Relaxed structures from a DFT study of interstitial H in amorphous In2O3 (in cells of 150 atoms)

They can include metastable forms and reference structures, such as a clean host or a free molecule. Learned potentials proposed many of the starting structures, and made any amorphous part.

A periodic cell (1 H, 60 In and 90 O atoms, charge +1), relaxed in r2SCAN:
151
Lattice="12.608 0 0 0 12.608 0 0 0 12.608" pbc="T T T"
In 7.535 9.303 0.186
O 11.446 7.375 0.434
O 9.504 0.174 0.53
O 2.33 3.093 0.477
O 4.19 11.224 0.457
In 12.019 5.355 0.64
In 11.093 1.55 0.775
O 6.813 0.877 0.88
O 4.111 5.39 1.033
In 6.037 6.366 1.104
O 8.288 6.722 1.095
O 2.852 8.172 1.06
In 10.612 11.028 1.286
O 12.079 3.282 1.505
In 4.587 9.364 1.526
O 12.174 12.493 1.464
In 4.598 3.232 1.559
In 8.594 4.621 1.606
O 9.072 9.538 1.551
O 6.509 10.279 1.786
O 9.458 2.664 1.869
In 0.974 9.006 1.885
O 1.861 10.948 1.903
In 5.447 12.269 1.89
O 1.277 5.599 1.961
In 10.095 7.712 2.041
O 6.505 4.451 2.155
In 8.358 0.938 2.343
In 1.424 3.428 2.343
O 11.049 5.76 2.532
O 4.461 1.397 2.562
In 3.173 6.54 2.576
O 5.194 7.62 2.645
O 11.626 9.261 2.599
H 3.233 11.009 2.762
O 4.156 10.843 3.122
O 9.614 11.879 3.12
In 0.837 12.215 3.146
In 10.823 3.674 3.269
O 3.287 3.791 3.307
In 8.047 10.379 3.287
O 1.392 1.583 3.46
O 1.574 7.841 3.549
O 6.98 12.396 3.482
O 8.926 4.769 3.726
In 0.217 6.152 3.757
O 9.358 8.141 3.984
O 0.105 4.04 4.121
In 6.815 4.347 4.324
In 3.466 1.619 4.383
O 7.77 2.436 4.384
O 10.847 1.922 4.487
O 12.192 11.177 4.496
O 3.897 6.46 4.652
In 5.635 7.929 4.712
In 11.295 9.115 4.776
O 6.745 9.818 4.762
O 2.238 12.038 4.882
O 7.021 6.33 5.096
In 9.39 6.357 5.118
In 10.505 12.307 5.068
O 11.498 6.961 5.189
In 6.804 0.821 5.287
In 0.368 2.242 5.262
O 5.212 3.441 5.319
In 4.076 11.072 5.26
In 3.312 4.573 5.366
O 4.804 0.402 5.519
O 3.956 9.019 5.522
O 1.478 5.859 5.606
In 2.234 7.848 5.62
O 9.792 10.337 5.665
In 9.328 2.65 5.781
O 2.416 2.647 5.902
O 8.825 0.477 6.032
O 10.29 4.578 6.138
O 0.567 9.169 6.186
In 0.81 11.381 6.27
O 12.263 0.573 6.363
In 7.885 9.916 6.527
In 12.373 5.372 6.74
O 6.299 8.381 6.864
O 0.063 3.307 7.048
O 7.416 4.417 7.083
In 6.903 6.455 7.304
O 6.637 1.427 7.369
In 5.667 3.328 7.434
O 9.023 6.673 7.351
O 4.165 11.013 7.391
O 3.793 4.438 7.489
In 4.552 9.051 7.827
O 9.512 2.438 7.892
O 2.732 7.924 7.856
O 7.098 11.418 7.86
O 12.008 7.005 8.022
In 5.164 0.067 8.055
In 2.135 3.074 8.125
In 9.338 4.62 8.113
In 8.605 0.432 8.18
In 11.616 1.876 8.188
O 1.294 10.939 8.205
O 8.729 9.31 8.317
In 0.73 8.868 8.389
O 10.719 0.059 8.538
O 1.374 5.147 8.521
O 3.358 1.177 8.584
In 10.214 7.978 8.581
In 3.26 6.037 8.774
O 5.374 6.579 8.762
O 0.791 1.801 9.258
O 11.127 4.198 9.292
O 11.507 9.531 9.347
O 5.543 3.106 9.454
In 1.767 12.487 9.475
O 5.483 9.387 9.728
In 7.568 10.244 9.704
In 12.475 5.816 9.855
O 8.463 4.834 10.023
O 8.748 12.053 10.08
O 5.429 0.15 10.202
In 10.979 11.481 10.194
O 2.74 3.487 10.327
O 0.846 7.749 10.281
O 10.581 6.985 10.425
In 4.197 1.888 10.595
In 5.766 7.408 10.647
O 2.857 10.293 10.835
In 9.998 3.404 10.891
In 6.74 3.776 10.94
O 3.531 6.637 10.862
O 7.872 8.242 10.946
O 0.276 11.971 10.919
In 4.819 10.983 11.1
O 8.252 2.32 11.201
In 1.088 2.46 11.343
O 2.509 0.697 11.389
In 11.708 8.656 11.398
O 11.597 2.168 11.482
In 8.834 6.41 11.489
In 2.397 8.362 11.55
O 0.664 4.92 11.621
O 6.925 10.915 11.621
O 6.636 5.733 11.747
In 7.831 0.319 11.761
O 10.505 10.305 11.899
In 2.918 4.839 11.961
O 5.076 3.109 12.143
In 1.74 11.464 12.396
O 9.917 4.788 12.515
O 0.763 9.476 12.473
O 5.629 8.228 12.602

A periodic cell (1 H, 60 In and 90 O atoms, charge +1), relaxed in HSE06:
151
Lattice="12.608 0 0 0 12.608 0 0 0 12.608" pbc="T T T"
In 7.531 9.302 0.173
O 11.367 7.354 0.41
O 9.53 0.178 0.523
O 2.304 3.112 0.483
O 4.212 11.216 0.45
In 12.002 5.362 0.659
In 11.102 1.561 0.808
O 6.842 0.816 0.851
O 4.096 5.386 1.017
In 6.034 6.355 1.091
O 8.281 6.696 1.098
O 2.859 8.187 1.072
In 10.615 11.024 1.292
In 4.579 3.25 1.524
O 12.073 3.293 1.535
In 4.599 9.363 1.52
O 9.062 9.535 1.544
O 12.13 12.509 1.532
In 8.591 4.613 1.624
O 6.503 10.288 1.762
O 9.451 2.651 1.898
In 0.99 9.038 1.903
O 1.843 10.981 1.872
In 5.435 12.286 1.874
O 1.287 5.598 1.985
In 10.086 7.709 2.044
O 6.505 4.46 2.159
In 8.365 0.913 2.302
In 1.42 3.432 2.359
O 4.47 1.425 2.52
O 11.066 5.766 2.546
In 3.173 6.557 2.564
O 5.202 7.617 2.633
O 11.633 9.255 2.592
H 3.238 11.022 2.738
O 4.149 10.852 3.102
O 9.589 11.864 3.113
In 8.014 10.406 3.246
In 0.839 12.221 3.16
In 10.829 3.68 3.285
O 3.287 3.778 3.314
O 1.414 1.582 3.479
O 1.562 7.849 3.547
O 6.977 12.425 3.465
O 8.937 4.766 3.728
In 0.226 6.152 3.767
O 9.403 8.105 3.992
O 0.109 4.042 4.136
In 3.504 1.71 4.349
In 6.804 4.363 4.321
O 10.85 1.931 4.496
O 7.744 2.475 4.456
O 12.166 11.181 4.491
O 3.882 6.468 4.625
In 5.636 7.926 4.703
O 6.814 9.767 4.742
In 11.285 9.104 4.767
O 2.182 11.969 4.887
In 10.488 12.299 5.05
O 7.015 6.323 5.105
In 9.407 6.339 5.129
O 11.514 6.943 5.201
In 4.029 11.094 5.244
In 6.793 0.827 5.28
In 0.387 2.247 5.274
O 5.199 3.49 5.332
O 4.783 0.415 5.424
In 3.305 4.601 5.382
O 3.959 9.034 5.495
O 1.484 5.882 5.622
In 2.234 7.872 5.609
O 9.822 10.329 5.697
In 9.337 2.644 5.781
O 2.425 2.674 5.902
O 8.822 0.472 6.02
O 10.275 4.569 6.157
O 0.559 9.166 6.198
In 0.764 11.372 6.275
O 12.261 0.583 6.359
In 7.907 9.905 6.518
In 12.373 5.382 6.736
O 6.285 8.38 6.843
O 0.069 3.323 7.051
O 7.386 4.446 7.161
O 6.593 1.416 7.345
In 6.907 6.474 7.309
In 5.657 3.335 7.441
O 9.026 6.657 7.352
O 4.217 11.024 7.356
O 3.788 4.452 7.508
O 2.747 7.946 7.844
In 4.563 9.065 7.813
O 7.14 11.418 7.844
O 9.511 2.424 7.878
O 12.002 6.995 8.028
In 5.16 0.072 8.071
In 2.136 3.097 8.141
In 9.323 4.606 8.129
In 8.636 0.411 8.161
In 11.62 1.889 8.173
O 1.294 10.949 8.2
O 8.695 9.253 8.316
In 0.722 8.875 8.389
O 1.386 5.157 8.549
O 10.738 0.085 8.572
O 3.348 1.185 8.585
In 10.21 7.962 8.585
In 3.261 6.069 8.769
O 5.374 6.604 8.768
O 0.785 1.814 9.255
O 11.113 4.191 9.307
O 11.494 9.522 9.343
O 5.549 3.082 9.457
In 1.757 12.513 9.452
O 5.496 9.387 9.714
In 7.57 10.244 9.68
In 12.467 5.821 9.852
O 8.476 4.82 10.051
O 8.759 12.037 10.061
O 5.385 0.122 10.188
In 11.006 11.469 10.19
O 0.836 7.768 10.268
O 2.726 3.472 10.363
O 10.573 6.983 10.42
In 4.197 1.884 10.598
In 5.784 7.407 10.647
In 10.009 3.399 10.912
In 6.748 3.757 10.937
O 3.506 6.631 10.863
O 2.886 10.249 10.867
O 0.302 11.952 10.906
O 7.875 8.219 10.966
In 4.837 10.96 11.102
O 8.269 2.308 11.193
O 2.507 0.687 11.381
In 1.105 2.419 11.353
In 11.702 8.644 11.403
O 11.625 2.194 11.532
In 8.842 6.395 11.506
O 0.649 4.996 11.643
In 2.385 8.339 11.557
O 6.947 10.904 11.594
In 7.877 0.305 11.747
O 6.623 5.718 11.74
O 10.551 10.32 11.905
In 2.849 4.864 11.964
O 5.118 3.047 12.146
In 1.765 11.428 12.362
O 9.907 4.767 12.537
O 0.764 9.438 12.484
O 5.635 8.222 12.597

A periodic cell (60 In and 90 O atoms), relaxed in r2SCAN:
150
Lattice="12.608 0 0 0 12.608 0 0 0 12.608" pbc="T T T"
In 7.502 9.298 0.19
O 11.112 7.295 0.28
O 4.158 11.256 0.441
O 9.478 0.17 0.536
O 2.314 3.102 0.48
In 11.962 5.369 0.621
In 11.067 1.558 0.794
O 6.764 0.826 0.903
O 4.118 5.413 0.948
In 6.017 6.418 1.091
O 8.243 6.711 1.134
O 2.873 8.152 1.077
In 10.617 11.031 1.285
O 12.053 3.298 1.499
O 9.078 9.549 1.54
O 12.124 12.525 1.529
In 4.582 3.293 1.56
In 8.538 4.607 1.604
In 4.507 9.446 1.647
O 6.509 10.279 1.75
O 1.793 10.928 1.795
O 9.424 2.655 1.881
O 1.206 5.652 1.874
In 1.034 8.99 1.907
In 5.348 12.294 1.967
In 10.047 7.71 2.062
O 6.466 4.468 2.176
In 8.335 0.918 2.33
In 1.407 3.471 2.333
O 11.04 5.784 2.53
In 3.2 6.443 2.606
O 11.664 9.147 2.598
O 4.447 1.514 2.655
O 5.172 7.61 2.663
O 9.609 11.852 3.134
In 0.938 12.209 3.102
O 3.24 4.134 3.215
In 7.999 10.406 3.239
O 4.309 10.89 3.18
In 10.805 3.693 3.258
O 1.421 1.613 3.431
O 6.982 12.419 3.504
O 1.636 7.8 3.561
O 8.92 4.772 3.716
In 0.223 6.168 3.728
O 9.372 8.156 4.018
O 0.097 4.053 4.103
In 6.806 4.351 4.337
O 7.77 2.455 4.423
O 12.254 11.171 4.444
In 3.431 1.473 4.469
O 10.858 1.929 4.466
O 3.95 6.474 4.746
In 5.656 7.928 4.719
In 11.336 9.1 4.771
O 6.824 9.785 4.776
O 2.28 12.112 4.9
O 7.048 6.327 5.103
In 9.391 6.355 5.115
In 10.546 12.286 5.053
In 0.359 2.239 5.232
O 11.512 6.938 5.183
In 4.128 11.043 5.199
In 6.832 0.822 5.314
O 5.207 3.438 5.325
In 3.329 4.565 5.36
O 4.846 0.388 5.612
O 1.491 5.84 5.587
In 2.279 7.818 5.628
O 3.986 9.005 5.558
In 9.351 2.637 5.779
O 9.919 10.328 5.766
O 2.415 2.651 5.866
O 8.861 0.462 6.029
O 10.29 4.569 6.136
O 0.61 9.165 6.172
In 0.833 11.378 6.244
O 12.267 0.564 6.34
In 7.955 9.91 6.521
In 12.38 5.367 6.699
O 6.332 8.388 6.876
O 0.073 3.301 7.024
O 7.407 4.429 7.112
In 6.909 6.463 7.311
O 9.036 6.668 7.333
O 6.666 1.431 7.401
In 5.671 3.321 7.445
O 4.154 11.007 7.366
O 3.793 4.419 7.496
In 4.569 9.057 7.813
O 7.123 11.411 7.837
O 9.504 2.441 7.887
O 2.746 7.92 7.864
In 5.16 0.055 8.025
O 12.042 7.007 7.977
In 2.14 3.074 8.126
In 9.336 4.623 8.12
In 8.614 0.431 8.182
In 11.611 1.91 8.194
O 1.294 10.95 8.188
O 8.738 9.294 8.331
In 0.76 8.869 8.385
O 1.383 5.134 8.509
In 10.25 7.984 8.518
O 10.734 0.088 8.554
O 3.358 1.195 8.561
In 3.27 6.034 8.768
O 5.383 6.575 8.772
O 0.788 1.803 9.254
O 11.135 4.147 9.281
O 11.522 9.532 9.331
O 5.536 3.12 9.468
In 1.775 12.497 9.452
O 5.501 9.383 9.717
In 7.571 10.246 9.693
In 12.47 5.806 9.817
O 8.483 4.831 10.041
O 8.751 12.055 10.081
O 5.401 0.122 10.177
In 10.99 11.484 10.188
O 2.731 3.476 10.342
O 10.586 6.947 10.321
O 0.849 7.726 10.258
In 4.205 1.88 10.602
In 5.778 7.411 10.659
O 3.523 6.62 10.846
O 2.86 10.24 10.824
In 9.982 3.379 10.887
O 0.301 11.941 10.904
In 6.739 3.79 10.953
O 7.89 8.235 10.972
In 4.822 10.953 11.115
O 8.231 2.301 11.203
In 1.083 2.434 11.346
O 2.507 0.696 11.368
In 11.686 8.632 11.367
O 11.588 2.146 11.49
In 8.907 6.434 11.527
O 0.622 4.927 11.607
In 2.4 8.319 11.569
O 6.929 10.911 11.601
In 7.796 0.307 11.771
O 6.653 5.743 11.754
O 10.537 10.321 11.892
In 2.853 4.86 11.951
O 5.111 3.053 12.163
In 1.766 11.41 12.355
O 9.873 4.736 12.527
O 0.732 9.354 12.472
O 5.577 8.266 12.598

A periodic cell (60 In and 90 O atoms), relaxed in HSE06:
150
Lattice="12.608 0 0 0 12.608 0 0 0 12.608" pbc="T T T"
In 7.503 9.297 0.174
O 11.115 7.3 0.292
O 4.175 11.241 0.437
O 9.49 0.181 0.526
O 2.276 3.107 0.478
In 11.962 5.38 0.641
In 11.067 1.574 0.816
O 6.779 0.774 0.884
O 4.105 5.401 0.942
In 6.012 6.403 1.078
O 8.244 6.693 1.129
O 2.879 8.162 1.086
In 10.604 11.038 1.28
O 12.044 3.308 1.525
O 9.074 9.547 1.535
In 4.569 3.295 1.553
In 8.545 4.611 1.623
In 4.525 9.436 1.639
O 12.076 12.539 1.566
O 6.513 10.28 1.725
O 1.756 10.955 1.769
O 9.414 2.648 1.904
O 1.213 5.644 1.901
In 1.042 9.005 1.911
In 5.337 12.297 1.957
In 10.053 7.713 2.061
O 6.473 4.469 2.177
In 8.333 0.904 2.297
In 1.402 3.472 2.344
O 11.054 5.79 2.539
O 4.431 1.511 2.637
In 3.197 6.446 2.597
O 11.674 9.152 2.603
O 5.183 7.599 2.651
O 9.587 11.852 3.124
In 0.911 12.214 3.096
O 3.24 4.108 3.213
In 7.974 10.432 3.211
O 4.331 10.877 3.168
In 10.81 3.699 3.268
O 1.403 1.608 3.437
O 6.981 12.447 3.496
O 1.625 7.802 3.556
O 8.935 4.772 3.72
In 0.229 6.165 3.741
O 9.417 8.114 4.021
O 0.096 4.056 4.114
In 6.802 4.369 4.332
In 3.41 1.468 4.448
O 12.24 11.187 4.447
O 10.857 1.945 4.48
O 7.754 2.494 4.486
O 3.935 6.471 4.713
In 5.657 7.918 4.708
In 11.331 9.091 4.764
O 6.881 9.733 4.753
O 2.266 12.095 4.885
In 10.53 12.284 5.039
O 7.048 6.321 5.115
In 9.411 6.341 5.13
In 0.362 2.251 5.242
O 11.53 6.928 5.198
In 4.108 11.045 5.177
In 6.824 0.839 5.311
O 5.218 3.498 5.353
In 3.332 4.567 5.358
O 3.989 9.005 5.533
O 4.838 0.389 5.561
O 1.499 5.85 5.601
In 2.281 7.827 5.613
In 9.359 2.642 5.784
O 2.42 2.656 5.849
O 9.924 10.325 5.754
O 8.859 0.468 6.02
O 10.282 4.569 6.161
O 0.613 9.172 6.171
In 0.819 11.384 6.234
O 12.268 0.573 6.335
In 7.967 9.902 6.51
In 12.387 5.378 6.708
O 6.321 8.387 6.859
O 0.083 3.314 7.033
O 7.39 4.457 7.193
In 6.916 6.481 7.317
O 9.04 6.662 7.345
O 4.195 11.006 7.33
O 6.634 1.426 7.391
In 5.669 3.335 7.461
O 3.779 4.422 7.511
O 2.758 7.933 7.849
In 4.577 9.062 7.801
O 7.154 11.412 7.813
O 9.51 2.434 7.879
In 5.143 0.063 8.018
O 12.03 7.002 7.988
In 2.138 3.091 8.142
In 9.328 4.617 8.141
In 8.629 0.423 8.165
In 11.615 1.914 8.181
O 1.299 10.963 8.171
O 8.722 9.268 8.326
In 0.754 8.88 8.376
O 1.389 5.144 8.536
In 10.242 7.974 8.539
O 10.74 0.107 8.58
O 3.342 1.201 8.554
In 3.269 6.056 8.76
O 5.381 6.596 8.775
O 0.78 1.81 9.252
O 11.121 4.157 9.301
O 11.515 9.527 9.327
In 1.764 12.517 9.431
O 5.538 3.102 9.48
O 5.512 9.383 9.704
In 7.565 10.258 9.663
In 12.468 5.82 9.823
O 8.493 4.82 10.07
O 8.748 12.056 10.062
O 5.353 0.096 10.151
O 0.846 7.753 10.241
In 11.012 11.473 10.177
O 10.584 6.958 10.34
O 2.715 3.456 10.369
In 4.203 1.873 10.603
In 5.793 7.41 10.656
O 3.498 6.606 10.845
O 2.887 10.202 10.849
In 9.991 3.385 10.909
O 0.322 11.923 10.886
In 6.738 3.771 10.963
O 7.89 8.213 10.985
In 4.835 10.938 11.116
O 8.243 2.301 11.213
O 2.507 0.68 11.354
In 1.096 2.394 11.354
In 11.691 8.629 11.376
O 11.609 2.173 11.53
In 8.905 6.421 11.537
O 0.617 5.004 11.627
In 2.395 8.297 11.572
O 6.945 10.903 11.575
O 6.633 5.726 11.748
In 7.829 0.298 11.761
O 10.575 10.335 11.893
In 2.811 4.864 11.953
O 5.126 3.006 12.177
In 1.786 11.38 12.326
O 9.874 4.733 12.547
O 0.743 9.326 12.476
O 5.591 8.252 12.592

A periodic cell (1 H, 60 In and 90 O atoms, charge +1), relaxed in r2SCAN:
151
Lattice="12.608 0 0 0 12.608 0 0 0 12.608" pbc="T T T"
O 5.666 8.238 0.016
In 7.588 9.288 0.229
O 11.035 7.299 0.252
O 9.445 0.29 0.467
O 2.318 3.139 0.519
O 4.257 11.208 0.525
In 11.941 5.383 0.615
In 11.056 1.631 0.779
O 6.779 0.869 0.906
O 4.114 5.411 0.969
O 2.907 8.183 1.039
In 6.032 6.368 1.106
O 8.236 6.735 1.147
In 10.492 11.191 1.104
O 12.144 12.511 1.391
O 12.063 3.315 1.511
In 4.55 3.264 1.552
In 8.559 4.629 1.633
In 4.633 9.337 1.57
O 9.202 9.58 1.576
O 6.578 10.214 1.847
O 9.439 2.683 1.9
O 1.176 5.709 1.882
O 1.845 10.976 1.898
In 5.433 12.285 1.949
In 1.128 8.978 1.972
In 10.055 7.678 2.09
O 6.467 4.449 2.178
In 8.315 0.977 2.361
In 1.386 3.537 2.368
O 10.969 5.735 2.499
O 4.419 1.458 2.639
In 3.239 6.402 2.665
O 5.177 7.568 2.691
H 3.258 11.016 2.806
O 11.92 8.508 2.877
O 9.618 11.925 3.072
In 0.804 12.268 3.102
O 3.242 4.141 3.242
O 4.17 10.836 3.166
In 10.809 3.718 3.289
In 8.109 10.364 3.336
O 1.383 1.634 3.435
O 6.97 12.389 3.5
O 1.85 7.789 3.585
In 0.165 6.335 3.679
O 8.883 4.758 3.752
O 9.311 8.169 4.018
O 0.086 4.126 4.128
In 6.771 4.338 4.342
O 7.742 2.423 4.384
O 12.189 11.109 4.373
In 3.408 1.484 4.458
O 10.841 1.942 4.467
In 5.667 7.929 4.749
O 6.759 9.834 4.794
O 4.021 6.452 4.855
In 11.305 9.049 4.854
O 2.258 12.064 4.855
In 10.529 12.308 5.032
O 7.041 6.321 5.122
In 9.331 6.346 5.133
In 0.334 2.273 5.242
O 11.443 6.881 5.238
In 6.797 0.809 5.307
O 5.181 3.396 5.326
In 4.086 11.049 5.319
In 3.306 4.561 5.398
O 4.812 0.362 5.58
O 1.48 5.863 5.578
O 4.004 9.027 5.592
O 9.804 10.347 5.637
In 2.32 7.797 5.668
In 9.312 2.636 5.769
O 2.398 2.635 5.881
O 8.828 0.457 6.013
O 10.248 4.548 6.148
O 0.583 9.153 6.166
In 0.796 11.357 6.213
O 12.256 0.531 6.259
In 7.898 9.926 6.553
In 12.353 5.371 6.655
O 6.343 8.391 6.912
O 0.06 3.308 7.038
O 7.375 4.415 7.109
In 6.878 6.443 7.324
O 9.004 6.671 7.35
O 6.633 1.413 7.391
In 5.645 3.302 7.45
O 3.779 4.406 7.523
O 4.152 11.007 7.465
O 9.465 2.44 7.883
O 2.74 7.931 7.892
In 4.582 9.04 7.869
O 7.091 11.411 7.888
O 12.049 7.005 7.979
In 5.181 0.047 8.117
In 9.311 4.618 8.117
In 8.6 0.438 8.169
In 11.581 1.97 8.245
In 2.129 3.073 8.152
O 1.281 10.951 8.165
O 8.793 9.363 8.33
In 0.748 8.869 8.384
O 10.731 0.109 8.494
O 1.384 5.133 8.528
In 10.238 7.969 8.519
O 3.37 1.168 8.626
In 3.259 6.032 8.795
O 5.357 6.609 8.781
O 0.787 1.796 9.258
O 11.123 4.125 9.272
O 11.518 9.524 9.318
O 5.515 3.107 9.473
In 1.761 12.48 9.466
In 7.598 10.234 9.739
In 12.461 5.808 9.808
O 5.498 9.392 9.776
O 8.473 4.858 10.034
In 10.959 11.477 10.104
O 8.74 12.078 10.067
O 5.449 0.149 10.278
O 10.596 6.936 10.309
O 0.828 7.763 10.298
O 2.721 3.487 10.375
In 4.184 1.889 10.64
In 5.788 7.408 10.678
In 9.955 3.391 10.879
In 6.723 3.807 10.939
O 3.512 6.652 10.867
O 2.836 10.311 10.909
O 0.248 11.919 10.874
O 7.918 8.248 10.979
O 8.204 2.319 11.156
In 4.829 10.964 11.164
O 2.459 0.691 11.419
In 1.079 2.456 11.364
In 11.669 8.646 11.374
O 11.588 2.181 11.474
In 8.931 6.444 11.538
O 0.608 4.947 11.611
In 2.371 8.364 11.582
In 7.726 0.35 11.721
O 6.959 10.902 11.659
O 6.654 5.745 11.755
O 10.451 10.321 11.807
In 2.822 4.901 11.976
O 5.123 3.042 12.175
In 1.635 11.444 12.395
O 9.858 4.729 12.525
O 0.672 9.41 12.567

A periodic cell (1 H, 60 In and 90 O atoms, charge +1), relaxed in HSE06:
151
Lattice="12.608 0 0 0 12.608 0 0 0 12.608" pbc="T T T"
O 5.663 8.232 0.008
O 11.009 7.308 0.249
In 7.573 9.287 0.218
O 9.456 0.301 0.468
O 2.278 3.146 0.524
O 4.267 11.202 0.513
In 11.937 5.4 0.633
In 11.057 1.646 0.806
O 6.796 0.82 0.887
O 4.096 5.402 0.962
O 2.907 8.185 1.039
In 6.021 6.359 1.093
O 8.228 6.723 1.149
In 10.477 11.198 1.101
O 12.089 12.525 1.436
In 4.524 3.273 1.542
O 12.05 3.326 1.537
In 4.629 9.332 1.559
O 9.185 9.586 1.567
In 8.559 4.641 1.656
O 6.56 10.22 1.82
O 9.424 2.682 1.916
O 1.17 5.7 1.903
O 1.82 10.982 1.868
In 5.409 12.304 1.932
In 1.133 8.976 1.968
In 10.054 7.685 2.094
O 6.469 4.46 2.184
In 8.31 0.974 2.338
In 1.373 3.537 2.385
O 10.973 5.743 2.504
O 4.393 1.469 2.619
In 3.237 6.395 2.666
O 5.177 7.565 2.678
H 3.251 11.018 2.783
O 11.931 8.502 2.867
O 4.158 10.842 3.14
O 9.587 11.921 3.079
In 0.786 12.259 3.09
O 3.232 4.139 3.237
In 10.811 3.728 3.298
In 8.064 10.407 3.288
O 1.36 1.62 3.439
O 6.953 12.422 3.483
O 1.847 7.778 3.578
In 0.169 6.33 3.683
O 8.895 4.761 3.76
O 9.359 8.139 4.03
O 0.082 4.123 4.144
In 6.771 4.354 4.339
O 12.182 11.088 4.344
In 3.372 1.461 4.437
O 7.732 2.454 4.439
O 10.837 1.962 4.472
In 5.672 7.919 4.737
O 4.017 6.448 4.835
In 11.308 9.033 4.842
O 6.827 9.791 4.775
O 2.247 12.042 4.839
In 10.527 12.286 5.029
O 7.048 6.317 5.131
In 9.348 6.336 5.147
O 11.463 6.865 5.241
In 6.792 0.823 5.305
In 0.322 2.265 5.256
In 4.069 11.049 5.301
O 5.196 3.457 5.355
In 3.311 4.558 5.399
O 4.807 0.355 5.508
O 1.494 5.865 5.597
O 4.01 9.03 5.558
In 2.332 7.795 5.653
O 9.861 10.332 5.698
In 9.327 2.631 5.774
O 2.396 2.635 5.86
O 8.83 0.453 6.005
O 12.247 0.494 6.2
O 10.235 4.546 6.18
O 0.592 9.148 6.165
In 0.783 11.341 6.189
In 7.929 9.918 6.543
In 12.359 5.373 6.65
O 6.333 8.398 6.886
O 0.06 3.309 7.048
O 7.343 4.457 7.202
In 6.886 6.474 7.329
O 6.598 1.408 7.376
O 9.01 6.665 7.358
O 4.204 11.004 7.43
In 5.642 3.313 7.466
O 3.764 4.403 7.539
O 9.442 2.445 7.876
O 2.756 7.943 7.873
In 4.595 9.042 7.861
O 7.135 11.415 7.867
O 12.043 6.992 7.982
In 5.183 0.045 8.12
In 9.284 4.617 8.14
O 1.292 10.963 8.141
In 8.627 0.433 8.153
In 2.132 3.085 8.17
In 11.561 2.06 8.317
O 8.753 9.303 8.334
In 0.746 8.882 8.371
O 10.757 0.184 8.547
In 10.241 7.962 8.525
O 3.362 1.169 8.62
O 1.391 5.133 8.56
In 3.258 6.053 8.785
O 5.35 6.646 8.78
O 0.789 1.811 9.265
O 11.105 4.111 9.297
O 11.509 9.529 9.303
In 1.752 12.502 9.434
O 5.52 3.092 9.488
In 7.602 10.246 9.715
In 12.464 5.825 9.81
O 5.52 9.395 9.763
O 8.752 12.074 10.049
O 8.491 4.854 10.075
In 10.994 11.482 10.094
O 5.416 0.123 10.256
O 10.604 6.944 10.313
O 0.826 7.794 10.271
O 2.708 3.462 10.41
In 4.189 1.88 10.64
In 5.808 7.409 10.674
In 9.952 3.403 10.922
O 3.486 6.632 10.861
O 2.876 10.258 10.927
O 0.286 11.902 10.858
In 6.718 3.795 10.955
O 7.921 8.23 11.004
O 8.21 2.321 11.169
In 4.848 10.946 11.161
O 2.471 0.668 11.407
In 1.101 2.401 11.383
In 11.674 8.648 11.374
O 11.608 2.211 11.515
O 0.6 5.037 11.63
In 8.948 6.447 11.558
In 2.368 8.333 11.58
O 6.981 10.899 11.635
In 7.765 0.343 11.714
O 6.626 5.733 11.75
O 10.505 10.346 11.808
In 2.78 4.903 11.977
O 5.133 2.998 12.19
In 1.68 11.398 12.357
O 9.858 4.734 12.553
O 0.687 9.378 12.561
